* S diffusion along the Σ11 (113)[1-10] symmetric tilt grain boundary in fcc Ag: DFT-r2SCAN (remark: this method missed its lab check) ΔE_sub of S relative to the most stable S state there 0.00 eV, excess energy of the S_Ag–V_Ag defect complex over the most favorable S state there 0.48 eV, relative energy of the S interstitial or interstitialcy, referenced to the most stable S state there 0.54 eV